With r2SCAN-D4/SMD//B3LYP-D4, we obtain for Si–O bond cleavage in Si(OH)₂F-OSi(OH)₃ (a cluster model of SiO₂) by H₃PO₄ in aqueous solution (associative attack at 1 molar etchant, with 6 more water molecules included explicitly) (remark: this method missed its lab check) a Gibbs free energy of the product complex relative to the separated reactants at 25 °C of 3.4 kJ/mol.

With LC-ωPBE-D3(BJ)/SMD//B3LYP-D4, we obtain for Sn-N cleavage by aqueous HF₂⁻ etchant on surface-oxidized Sn nitride (surface cluster model SnF₃-NHSn(OH)₃) (3 additional explicit H₂O, etchant at 1 mol L⁻¹, path starting with binding of the new group at the metal center) (remark: this method missed its lab check; includes the metal's uptake of water; the metal may hold too few waters; forms with a further bridge, which can be much lower, were left out) a Gibbs free energy of the product complex relative to the separated reactants at 25 °C of -245.2 kJ/mol.

Calculations on the aqueous-phase hydrolysis of the Si-O linkage by water in the Si(OSiH₃)F₂-OSiH₃ cluster representing SiO₂ (2 additional explicit water molecules, pure water, associative mechanism) with ωB97M-V/SMD//B3LYP-D4 (remark: this method missed its lab check) yield a Gibbs free energy of the product complex relative to the separated reactants at 25 °C of 30.5 kJ/mol.

With ωB97M-V/SMD//B3LYP-D4, we obtain for the NH₃-promoted aqueous-phase hydrolysis of the W-O linkage in the WO₂(OH)-OWO₂OH cluster representing WO₃ (hydrolysis reaction, 3 additional explicit waters, etchant concentration 1 mol/L) (remark: this method missed its lab check; includes the metal's uptake of water; the metal may hold too few waters; forms with a further bridge, which can be much lower, were left out) a Gibbs free energy of the product complex relative to the separated reactants at 25 °C of -53.8 kJ/mol.

Calculations on the breaking of the Y-O bond by HCl(aq) in yttrium silicate modeled as the cluster Y(OH)₂(H₂O)-OSi(OH)₃ (with 3 extra waters treated explicitly, 1 mol L⁻¹ preassembled etchant, metal first coordinates the incoming group) with r2SCAN-D4/SMD//B3LYP-D4 (remark: this method missed its lab check; includes the metal's uptake of water; the metal may hold too few waters; forms with a further bridge, which can be much lower, were left out) yield a Gibbs free energy of the product complex relative to the separated reactants at 25 °C of -84.8 kJ/mol.

Calculations on the aqueous cleavage of the Ge-Ge bond of Ge(GeH3)(OH)2-GeH3 (a cluster model of germanium) by F⁻ (6 further explicit waters, etchant at 1 mol/L, associative path) with ωB97M-V/C-PCM//B3LYP-D4 (remark: this method missed its lab check) yield a Gibbs free energy of the product complex relative to the separated reactants at 25 °C of 32.2 kJ/mol.

With ωB97M-V/C-PCM//B3LYP-D4, we obtain for hydrolysis of the Si–O bond in SiF₃-OAl(OH)₂(H₂O) (aluminum silicate cluster model) by water in aqueous solution (3 additional explicit water molecules, pure water, associative mechanism) (remark: this method missed its lab check; includes the metal's uptake of water; the metal may hold too few waters; forms with a further bridge, which can be much lower, were left out) a Gibbs free energy of the product complex relative to the separated reactants at 25 °C of 9.4 kJ/mol.

Calculations on the Ge-N bond-breaking reaction in wet etching of an oxidized germanium nitride surface (modeled as the cluster GeF₃-NH₂) by aqueous HCl (associative reaction path, 1 M etchant as a preformed complex, 3 added explicit waters) with ωB97M-V/C-PCM//B3LYP-D4 (remark: this method missed its lab check) yield a Gibbs free energy of the product complex relative to the separated reactants at 25 °C of -93.3 kJ/mol.

With PBE0-D3(BJ)/SMD//B3LYP-D4, we obtain for the aqueous-phase hydrolysis of the Si-O linkage by water in the Si(OH)₂F-OSi(OH)₃ cluster representing SiO₂ (6 additional explicit water molecules, pure water, associative mechanism) (remark: this method missed its lab check) a Gibbs free energy of the product complex relative to the separated reactants at 25 °C of 3.9 kJ/mol.

With ωB97M-V/C-PCM//B3LYP-D4, we obtain for F⁻ attack on a ScF₂(H₂O)-OSc(OH)₂(H₂O) cluster representing Sc₂O₃ with Sc–O bond rupture in aqueous medium (3 additional explicit H₂O, etchant at 1 mol L⁻¹, path starting with binding of the new group at the metal center) (remark: this method missed its lab check; includes the metal's uptake of water; the metal may hold too few waters; forms with a further bridge, which can be much lower, were left out) a Gibbs free energy of the product complex relative to the separated reactants at 25 °C of -121.2 kJ/mol.

With PBE0-D3(BJ)/SMD//B3LYP-D4, we obtain for the breaking of the silicon–silicon bond in SiF₃-SiH₃ (a molecular model of silicon) by the F⁻ anion with the NH₄⁺ cation in water (associative reaction path, 1 M etchant as a preformed complex, 3 added explicit waters) (remark: this method missed its lab check) a Gibbs free energy of the product complex relative to the separated reactants at 25 °C of -107.1 kJ/mol.

Calculations on the aqueous cleavage of the Si-O bond of Si(OH)F2-OH by HF with H3O⁺ (3 further explicit waters, etchant at 1 mol/L, its parts already together, associative path) with ωB97M-V/SMD//B3LYP-D4 (remark: this method missed its lab check) yield a Gibbs free energy of the product complex relative to the separated reactants at 25 °C of 8.7 kJ/mol.

With ωB97M-V/SMD//B3LYP-D4, we obtain for acid hydrolysis of the Si–O bond in the SiO₂ cluster model SiF₃-OSiH₃ by aqueous H₃O⁺ (associative attack at 1 molar etchant, with 6 more water molecules included explicitly) (remark: this method missed its lab check; probably too high, as the hydronium must stay beside the bond) a Gibbs free energy of the product complex relative to the separated reactants at 25 °C of 33.3 kJ/mol.

Calculations on the aqueous cleavage of the Si-Ge bond of Si(OH)2F-GeH3 (a cluster model of SiGe) by HF2⁻ (3 further explicit waters, etchant at 1 mol/L, associative path) with PBE0-D3(BJ)/SMD//B3LYP-D4 (remark: this method missed its lab check) yield a Gibbs free energy of the product complex relative to the separated reactants at 25 °C of -87.7 kJ/mol.

Calculations on Si nitride Si-N bond cleavage by H₂PO₄⁻ (Si(NH₂)(OH)₂-N(SiH₃)₂ cluster, aqueous phase) (associative attack at 1 molar etchant, with 3 more water molecules included explicitly) with ωB97M-V/SMD//B3LYP-D4 (remark: this method missed its lab check) yield a Gibbs free energy of the product complex relative to the separated reactants at 25 °C of -15.5 kJ/mol.

With ωB97M-V/C-PCM//B3LYP-D4, we obtain for the reaction of the HF₂⁻ anion with Si(GeH₃)(OH)₂–GeH₃ (model compound for SiGe) that cleaves the Si–Ge linkage in water (1 extra explicit H2O, 1 M etchant, associative mechanism) (remark: this method missed its lab check; with so few waters the separated reactants lie too high, so the etchant seems too reactive) a Gibbs free energy of the product complex relative to the separated reactants at 25 °C of -86.6 kJ/mol.

Calculations on the aqueous cleavage of the Zr-O bond of Zr(OH)3-OZr(OH)3 (a cluster model of ZrO2) by HF (2 further explicit waters, etchant at 1 mol/L, a path on which the metal first binds the new group) with ωB97M-V/SMD//B3LYP-D4 (remark: this method missed its lab check; includes the metal's uptake of water; the metal may hold too few waters; forms with a further bridge, which can be much lower, were left out) yield a Gibbs free energy of the product complex relative to the separated reactants at 25 °C of -54.7 kJ/mol.

With ωB97M-V/SMD//B3LYP-D4, we obtain for the aqueous cleavage of the Zn-O bond of Zn(OH)(H2O)2-OSn(OH)3 (a cluster model of an oxide of In, Ga, Zn or Sn, such as IGZO or ITO) by HF with H3O⁺ (with 3 extra waters treated explicitly, 1 mol L⁻¹ preassembled etchant, metal first coordinates the incoming group) (remark: this method missed its lab check; includes the metal's uptake of water; the metal may hold too few waters; forms with a further bridge, which can be much lower, were left out) a Gibbs free energy of the product complex relative to the separated reactants at 25 °C of -155.4 kJ/mol.

Calculations on Ge-Ge scission by NH₂O⁻(aq) (Ge model cluster: Ge(OH)₃-GeH₃) (associative attack at 1 molar etchant, with 3 more water molecules included explicitly) with PBE0-D3(BJ)/SMD//B3LYP-D4 (remark: this method missed its lab check) yield a Gibbs free energy of the product complex relative to the separated reactants at 25 °C of -3.1 kJ/mol.

Calculations on the aqueous cleavage of the Si-N bond of the silicon oxynitride cluster model Si(OSiH₃)₃-NHSiH₃ by F⁻ with NH₄⁺ (associative reaction path, 1 M etchant as a preformed complex, 3 added explicit waters) with LC-ωPBE-D3(BJ)/SMD//B3LYP-D4 (remark: this method missed its lab check) yield a Gibbs free energy of the product complex relative to the separated reactants at 25 °C of 7.6 kJ/mol.

Calculations on the rupture of the Si–F bond in Si(OH)₂F-F by hydrolysis in aqueous medium with HF as promoter (associative attack at 1 molar etchant, with 3 more water molecules included explicitly) with DLPNO-CCSD(T)/CBS//B3LYP-D4 plus ωB97M-V/SMD solvation (remark: this method missed its lab check) yield a Gibbs free energy of the product complex relative to the separated reactants at 25 °C of 39.5 kJ/mol.

Calculations on the attack of aqueous OH⁻ that breaks the Si–Si bond of the Si cluster model SiH₃-SiH₃ (associative attack at 1 molar etchant, with 4 more water molecules included explicitly) with ωB97M-V/C-PCM//B3LYP-D4 (remark: this method missed its lab check) yield a Gibbs free energy of the product complex relative to the separated reactants at 25 °C of -81.0 kJ/mol.

Calculations on the HCl-assisted oxidation by H₂O₂ in water of the Ge-Si bond in a Ge(OH)₃-SiH₃ cluster representing SiGe (3 additional explicit water molecules, 1 M preassociated etchant, stepwise oxidation) with ωB97M-V/C-PCM//B3LYP-D4 (remark: this method missed its lab check) yield a Gibbs free energy of the product complex relative to the separated reactants at 25 °C of -442.9 kJ/mol.

Calculations on the cleavage by aqueous H₃PO₄ of the Si–N bond of Si(NH₂)₂-NH in cyclic Si(NH₂)₂NH(SiH₂NH)₃, a cluster model for silicon nitride (associative attack at 1 molar etchant, with 3 more water molecules included explicitly) with LC-ωPBE-D3(BJ)/SMD//B3LYP-D4 (remark: this method missed its lab check) yield a Gibbs free energy of the product complex relative to the separated reactants at 25 °C of -99.2 kJ/mol.